Calculated properties

We ran detailed balance with unit sticking on RPBE//rev-vdW-DF2 on adsorbed CH3I on ε-TaN(10-11) (N termination) (remark: the same calculation in rev-vdW-DF2 missed its lab check on binding energies) and found that its log10 of the desorption rate constant in s⁻¹ (200 °C) is 7.7, its log10 of the desorption rate constant in s⁻¹ (300 °C) is 8.9 and its log10 of the desorption rate constant in s⁻¹ (400 °C) is 9.8.
We ran r2SCAN+rVV10 on trifluoroacetylacetone (enol) adsorbed on bare NiSi(010), in the setting Pnma, whose b is the shortest axis (intact molecule, surface coverage 0.89 nm^-2) (remark: the thin slab distorts; the surface is metastable, as it has a lower form) and found that its shortest bond from adsorbate C to surface Ni is 2.05 Å, its shortest bond from adsorbate C to surface Si is 2.08 Å and its shortest bond from adsorbate O to surface Si is 1.71 Å.
We ran PBEsol ΔSCF on HSE06 geometries on an O atom (bonded to 1 Ga at 1.80 Å, 1 Zn at 1.95 Å and 1 In at 2.14 Å; 3.0 Å from the defect's centre; 1.7 Å into the amorphous In3GaZn2O8 from the interface) at an O vacancy with added F (charge +1; 0.6 Å into the amorphous In3GaZn2O8 from the interface) in a stack of non-crystalline HfO2 layer over a non-crystalline In3GaZn2O8 underlayer (remark: atoms' shifts narrowly missed their lab check; one small model of the interface; includes a wider rearrangement of the stack) and found that its core-level O 1s binding-energy shift (relative to the same atom without the defect) is -0.40 eV, its initial-state part of the O 1s shift (relative to the same atom without the defect) is -0.48 eV and its final-state (screening) part of the O 1s shift (relative to the same atom without the defect) is 0.08 eV.
When the reaction HfCl4 → HfCl3* + Cl* (dissociative adsorption) on uncovered Ru(0001) surface (in-plane supercell area 1.01 nm²) is calculated with r2SCAN+rVV10 (remark: not checked against measurements), the adsorption energy before reaction (negative if bound) is -2.91 eV, the reaction energy (from the separated reactants to the product) is -2.90 eV and the reaction energy (from the separated reactants to the product, at the best site found) is -2.97 eV.
We ran transition-state theory on r2SCAN+rVV10 on the reaction [C5H13O2Si]* + Ru(EtCp)2 → EtCp* + [C5H13O2Si]Ru(EtCp)* (Ru(EtCp)2 = bis(ethylcyclopentadienyl)ruthenium) at a full inhibitor layer of trimethoxy(propyl)silane (bound by Si(nPr)(OMe)3 → SiC5H13O2* + CH2O* + ½ H2; 2.0 per nm²) on clean (110) surface of molybdenum (supercell area 1.54 nm², p_gas = 10 Pa) (remark: not checked against measurements; from a constrained structure, not a true saddle; with estimated vibrations) and found that its log10 of the prefactor of the reaction from the adsorbed state in s⁻¹ (250 °C) is 12.9 and its log10 of the rate constant of the reaction from the adsorbed state in s⁻¹ (250 °C) is -23.6.
When an adlayer of atomic Si on Mo/Si-terminated tetragonal MoSi2(110) (slab cell with a surface area of 1.25 nm²) is calculated with rev-vdW-DF2 (remark: at best metastable in rev-vdW-DF2), the work function (15.2 per nm²) is 4.41 eV, the mean Bader charge per adsorbate (15.2 per nm²) is -0.01 e, the work function (16.0 per nm²) is 4.27 eV, the mean Bader charge per adsorbate (16.0 per nm²) is -0.02 e, the work function (16.8 per nm²) is 4.23 eV and the mean Bader charge per adsorbate (16.8 per nm²) is -0.02 e.
We ran r2SCAN+rVV10 on a C atom (in C4H10Ga; bonded to 3 H and C; C-C 1.54 Å) of reacted GaEt3 (split into C4H10Ga (on Al and O) and C2H5 (on Al)) on bare α-Al2O3(0001) (coverage 0.73 per nm²) (remark: other products may be lower) and found that its bond length C-H is 1.09 Å and its height above the adsorbate-free surface's top heavy atom is 3.1 Å.
We ran DFT-PBEsol on P42/nmc-phase ZrO2 whose cation sites are 3.12% Ca and whose O sites are 1.56% vacant, the vacancies compensating the dopant (-1% biaxial strain relative to the polar phase's (001) plane, lowest-energy orientation for this phase, one Zr31CaO63 SQS cell) (remark: not checked against measurements) and found that its calculated band gap (counting any defect levels) is 3.9 eV.
When an O atom (of a hydroxyl; neighbours Ga at 1.88 Å (which has 4 O), Zn at 2.27 Å (5 O); H at 0.983 Å; 0.98 Å from the defect) at interstitial H (charge -1; as a hydroxyl; nearest metals Zn at 2.2 Å, Ga at 2.4 Å, Ga at 2.6 Å, In at 2.7 Å and Ga at 3.1 Å) in amorphous InGaZnO4 is calculated with DFT-r2SCAN (remark: such values missed their lab check; a learned potential made the glass; the structure isn't a minimum in HSE06; metals trap two of the electrons, and in HSE06 such forms are almost never as stable as charge +1; includes a lasting rearrangement of the glass), the quadrupole coupling C_Q of ¹⁷O is 5.60 MHz and the field-gradient asymmetry η is 0.78.
We ran HSE06-D3(BJ)//r2SCAN+rVV10 on the etch step (*O)Si(CH3)3 + SF4(g) → (*O)SiF(CH3)2 + CH3(SF3)(g) (SF4 replacing CH3) on α-cristobalite SiO2(101) with 2.4 OSiMe3 and 2.4 OH per nm² (1.63 nm² cell) (remark: not checked against measurements; a better way to the gas may need less) and found that its desorption energy of the gaseous product is 0.59 eV.
We ran scalar-relativistic PBE0 on a free pair of neutral palladium and tin atoms (pair energy minus the sum of the isolated-atom energies, lowest state found) (remark: not checked against measurements) and found that its interaction energy (0.35 Å apart) is 8807.6 eV, its interaction energy (0.4 Å apart) is 6072.8 eV, its interaction energy (0.45 Å apart) is 4385.1 eV, its interaction energy (0.5 Å apart) is 3264.4 eV, its interaction energy (0.6 Å apart) is 1860.8 eV and its interaction energy (0.7 Å apart) is 1064.8 eV.
When a Zn atom (bonded to 4 O; 3.95 Å from the defect) at interstitial H (charge -1; as a hydroxyl; nearest metals Zn at 2.5 Å, Ga at 2.9 Å, In at 2.9 Å, Ga at 2.9 Å and In at 3.0 Å) in amorphous In-Ga-Zn-O (In:Ga:Zn = 3:1:2) is calculated with DFT-r2SCAN (remark: not checked against measurements; a learned potential made the glass; it may ionize in a larger cell; metals trap two of the electrons, and in HSE06 such forms are almost never as stable as charge +1; without the cell's charged background, about 0.2 eV higher per unit of positive charge; with the core hole its sign may differ), the initial-state Zn 1s binding-energy shift (relative to its element's mean in the defect-free film) is 0.04 eV and the initial-state Zn 1s binding-energy shift (relative to the same atom without the defect) is 0.31 eV.
We ran harmonic transition-state theory on r2SCAN+rVV10//rev-vdW-DF2 on H loss from SiHCH3* to give SiCH3* and H* on Si-terminated C49-TiSi2(021) (a axis shortest, b axis longest) (remark: the same calculation in rev-vdW-DF2 missed its lab check on barriers) and found that its log10 of the forward rate constant in s⁻¹ (200 °C) is 10.2, its log10 of the forward rate constant in s⁻¹ (300 °C) is 10.9, its log10 of the forward rate constant in s⁻¹ (400 °C) is 11.3 and its log10 of the backward rate constant in s⁻¹ (300 °C, per site at unit coverages) is 6.5.
We ran r2SCAN+rVV10 on the reaction Si-O + H2O → Si-OH + H-O of one molecule with one Si-O bond in glassy SiO_x at x = 1.75 (Si40O70 structural model) (for cleavage of one 1.63 Å bond selected for a low transition-state energy, where the attacked Si has 4 O neighbors and the departing O has 2 Si neighbors, with an Si–O–Si angle of 137°) (remark: this method missed its lab check on reaction energies; the glass is a bond-switching model) and found that its free energy of reaction (each gas at 1 bar, 25 °C) is 0.14 eV, its free energy of reaction (each gas at 1 bar, 400 °C) is 0.72 eV and its free energy of reaction (each gas at 1 bar, 900 °C) is 1.44 eV.
When a free pair of neutral boron and germanium atoms (pair energy minus the sum of the isolated-atom energies, lowest state found) is calculated with scalar-relativistic MP2 (remark: not checked against measurements), the interaction energy (0.8 Å apart) is 70.33 eV, the interaction energy (0.9 Å apart) is 44.86 eV, the interaction energy (1 Å apart) is 28.89 eV, the interaction energy (1.1 Å apart) is 18.41 eV, the interaction energy (1.2 Å apart) is 11.05 eV and the interaction energy (1.3 Å apart) is 6.274 eV.
When the MoI + Cl⁺ + 2e⁻ channel in the electron ionization of gas-phase MoClI is calculated with B2GP-PLYP-D3(BJ)//ωB97X-D3(BJ) (remark: not checked against measurements), the thermochemical threshold energy at 0 K is 16.74 eV.
When Sb migration by the vacancy mechanism in diamond cubic Si in Fd-3m (path: the lowest for long-range travel, on Si's site, paired with a vacancy of Si, charge -1) is calculated with DFT-r2SCAN (remark: a rival form or path lies close; this method missed its lab check), the migration barrier at a hydrostatic volume change of -1.5% is 1.231 eV, the migration barrier at a hydrostatic volume change of +1.5% is 1.260 eV, the migration barrier at -2% biaxial strain in the (001) plane in the most favourable orientation is 1.069 eV, the migration barrier at +2% biaxial strain in the (001) plane in the most favourable orientation is 1.013 eV and the migration barrier at +1% strain under uniaxial stress along [110] in the most favourable orientation is 1.274 eV.
When Si-Si scission by HF(aq) (Si model cluster: Si(SiH3)F2-SiH3) (4 additional explicit water molecules, 1 M etchant, associative mechanism) is calculated with LC-ωPBE-D3(BJ)/SMD//B3LYP-D4 (remark: this method missed its lab check), the Gibbs energy barrier at 25 °C (largest rise from the reactants or any minimum reached first) is 83.0 kJ/mol and the log10 of the Eyring rate per bond in s⁻¹ (25 °C, 1 mol/L of etchant) is -1.8.
When an In atom (bonded to 5 O; 2.85 Å from the defect) at interstitial H (charge -1; as a hydroxyl; nearest metals Zn at 2.4 Å, Zn at 2.5 Å, Zn at 2.8 Å, In at 2.9 Å and Ga at 2.9 Å) in amorphous In-Ga-Zn-O (In:Ga:Zn = 1:3:2) is calculated with HSE06 on r2SCAN geometries (remark: such values missed their lab check, which had only other elements; a learned potential made the glass; metals trap two of the electrons, and in HSE06 such forms are almost never as stable as charge +1), the quadrupole coupling C_Q of ¹¹⁵In is -294 MHz.
When a C atom (in C2H6N; bonded to 3 H and N; C-N 1.42 Å) of the adsorbed product of the step Hf(NMe2)4 → Hf(NMe2)3* + NMe2* on bare (10-10) facet of hexagonal wurtzite ZnO (0.75 nm⁻² coverage) is calculated with HSE06 ΔSCF on r2SCAN+rVV10 geometries (remark: its lab check passed, but had no case like this; the product may have lower forms), the core-level C 1s binding energy (from the vacuum level of the adsorbate-free surface, calibrated to one measured line) is 290.38 eV.
We ran B2GP-PLYP-D3(BJ)//ωB97X-D3(BJ) on the gas-phase dissociative electron attachment e⁻ + InH2(tBu) → InH(tBu) + H⁻ (remark: not checked against measurements) and found that its thermochemical threshold energy at 0 K is 2.33 eV.
We ran r2SCAN+rVV10//rev-vdW-DF2 on Al(N(CH3)2)Cl2 adsorbed on Al/Sc-terminated Al3Sc(111) (remark: the same calculation in rev-vdW-DF2 missed its lab check on binding energies) and found that its harmonic free energy of adsorption at 10 Pa (200 °C) is -0.71 eV, its harmonic free energy of adsorption at 10 Pa (300 °C) is -0.43 eV and its harmonic free energy of adsorption at 10 Pa (400 °C) is -0.15 eV.
We ran LAK on r2SCAN geometries on an O atom (of a hydroxyl; neighbours Zn at 2.08 Å (which has 4 O), Zn at 2.13 Å (5 O), Zn at 2.16 Å (5 O); H at 0.978 Å; 0.98 Å from the defect) at interstitial H (charge -1; as a hydroxyl; nearest metals Zn at 2.3 Å, Zn at 2.4 Å, Zn at 2.8 Å, Zn at 2.8 Å and In at 2.8 Å) in amorphous In-Ga-Zn-O (In:Ga:Zn = 5:1:6) (remark: such values missed their lab check; a learned potential made the glass; it may ionize in a larger cell; metals trap two of the electrons, and in HSE06 such forms are almost never as stable as charge +1; includes a lasting rearrangement of the glass) and found that its quadrupole coupling C_Q of ¹⁷O is -5.68 MHz and its field-gradient asymmetry η is 0.37.
We ran transition-state theory on PBE0-D3(BJ) on the gas-phase reaction MoO(OtBu)4 → MoO(OH)(OtBu)3 + Me2C=CH2 (remark: not checked against measurements) and found that its log10 of the high-pressure rate constant in s⁻¹ (200 °C) is -5.9, its log10 of the high-pressure rate constant in s⁻¹ (300 °C) is -2.5 and its log10 of the high-pressure rate constant in s⁻¹ (400 °C) is 0.0.